DFT results

DFT (PBE) predicts that Ni2Si (Fm-3m, No. 225) has a mean density of states in a window of roughly ±0.2 eV centred on E_F of 0.709 states/eV per atom and a mean Fermi velocity ⟨v_F⟩ of 4.295 10⁵ m/s.
MACE-MPA-0 (machine-learned potential) predicts that Mo5TaN6 (P3m1, No. 156) has a bulk modulus of 216 GPa.
GW (G0W0 from PBE) predicts that 2H-WSe2 (P63/mmc) (+3% uniaxial strain along [11-20], other dimensions held) has a calculated E_gap of 1.16 eV. Measurements on unstrained WSe2 (P63/mmc) find a band gap of 1.16 eV (single crystal, indirect, photocurrent spectroscopy).
DFT (PBEsol) predicts that InNiCo (P3m1, No. 156) has a calculated E_gap of 0.00 eV.